{"formula": "MnPd3", "sg": "P63/mmc", "xc": "GGA-PBEsol", "bulk modulus [GPa]": 179}
{"formula": "Mg3Zn4Te7", "sg": "Cm", "case": "on the lattice of Cd3Zn4Te7", "xc": "HSE", "bulk modulus [GPa]": 39}
{"formula": "WCo2", "sg": "C2/m", "case": "using the TaCo2 cell parameters", "xc": "GGA-PBEsol", "bulk modulus [GPa]": 242}
{"formula": "Pd2BiTe", "sg": "P-6m2", "xc": "r²SCAN", "bulk modulus [GPa]": 102}
{"formula": "ordered Ga0.2In0.6Al0.2N", "sg": "Imm2", "xc": "SevenNet-l3i5 (machine-learned potential)", "bulk modulus [GPa]": 144}
{"formula": "LiVRhTl", "sg": "F-43m", "case": "using the LiTaRhTl cell parameters", "xc": "vdW-DF-C09", "bulk modulus [GPa]": 104}
{"formula": "Fe2CoGe", "sg": "F-43m", "xc": "SevenNet-0 (machine-learned potential)", "bulk modulus [GPa]": 189}
{"formula": "Zr4N", "sg": "Pm-3m", "xc": "PET-OMat-S (machine-learned potential)", "bulk modulus [GPa]": 129}
{"formula": "Sc4S3", "sg": "Cmmm", "xc": "PET-OMat-S (machine-learned potential)", "bulk modulus [GPa]": 84}
{"formula": "BaCuSbTe3", "sg": "P21/m", "xc": "MACE-MPA-0 (machine-learned potential)", "bulk modulus [GPa]": 26}
{"formula": "Al3MoC4", "sg": "R-3m", "case": "using the Ti3MoC4 cell parameters", "xc": "GGA-PBEsol", "bulk modulus [GPa]": 204}
{"formula": "RbIF", "sg": "I4/mmm", "case": "on the lattice of CsIF", "xc": "GGA-PBEsol", "bulk modulus [GPa]": 10}
{"formula": "K2PdF3Br", "sg": "Amm2", "xc": "GGA-PBEsol", "bulk modulus [GPa]": 22}
{"formula": "BaCaPH", "sg": "P63mc", "xc": "optB88-vdW", "bulk modulus [GPa]": 35}
{"formula": "HfTiCu", "sg": "Cmmm", "xc": "GGA-PBEsol", "bulk modulus [GPa]": 131}
{"formula": "SrNbB4", "sg": "P6/mmm", "xc": "GGA-PBEsol", "bulk modulus [GPa]": 182}
{"formula": "Zr5Ge", "sg": "P-62m", "xc": "GGA-PBEsol", "bulk modulus [GPa]": 107}
{"formula": "VNi5As", "sg": "P4/mmm", "xc": "PET-OMat-S (machine-learned potential)", "bulk modulus [GPa]": 169}
{"formula": "CoRu2Pd", "sg": "P4/mmm", "xc": "GGA-PBEsol", "bulk modulus [GPa]": 283}
{"formula": "CaSnS2", "sg": "P4/mmm", "xc": "PET-OMat-S (machine-learned potential)", "bulk modulus [GPa]": 55}
{"formula": "WOs2Ga", "sg": "P4/mmm", "xc": "r²SCAN", "bulk modulus [GPa]": 310}
{"formula": "Pt3Au2Ga2", "sg": "R-3m", "xc": "GGA-PBEsol", "bulk modulus [GPa]": 171}
{"formula": "Pd2CuGe", "sg": "Fm-3m", "xc": "SevenNet-l3i5 (machine-learned potential)", "bulk modulus [GPa]": 145}
{"formula": "Ni9ZnSn2", "sg": "P4/mmm", "xc": "GGA-PBEsol", "bulk modulus [GPa]": 193}
{"formula": "AgInBi", "sg": "R3m", "xc": "PET-OMAD-S (machine-learned potential)", "bulk modulus [GPa]": 61}
{"formula": "ordered Sc0.25Al0.75N", "sg": "P-43m", "xc": "HSE", "bulk modulus [GPa]": 192}
{"formula": "Mn2TaNbO8", "sg": "P2", "xc": "SevenNet-0 (machine-learned potential)", "bulk modulus [GPa]": 147}
{"formula": "CoWAs2", "sg": "P63/mmc", "xc": "GGA-PBEsol", "bulk modulus [GPa]": 202}
{"formula": "V5Mo2", "sg": "I4/mmm", "xc": "PET-OMat-S (machine-learned potential)", "bulk modulus [GPa]": 193}
{"formula": "Sc4PbAsTe2", "sg": "P2/m", "xc": "HSE", "bulk modulus [GPa]": 71}
{"formula": "BaPdAgGa", "sg": "R3m", "xc": "SevenNet-0 (machine-learned potential)", "bulk modulus [GPa]": 48}
{"formula": "HfAl2F8", "sg": "C2/m", "case": "on the lattice of HfGa2F8", "xc": "PET-MAD-S 1.6 (machine-learned potential)", "bulk modulus [GPa]": 42}